GGA-PBEsol run on PdPtSe₄ (P2₁/c) finished: mean Pd–neighbor distance (6 nearest neighbors) = 2.555 Å, mean Pt–neighbor distance (6 nearest neighbors) = 2.534 Å
r²SCAN run on La₄Ir₄ZnPd₃ (P2/m) finished: mean Pd–neighbor distance (6 nearest neighbors) = 2.739 Å, mean Zn–neighbor distance (6 nearest neighbors) = 2.646 Å
r2SCAN+D3(BJ) run on Pt₂NiPdS₈ (P1̄) finished: mean Pd–neighbor distance (6 nearest neighbors) = 2.388 Å
r²SCAN run on YbPdPt₄ (Cmmm) finished: mean Pd–neighbor distance (6 nearest neighbors) = 2.663 Å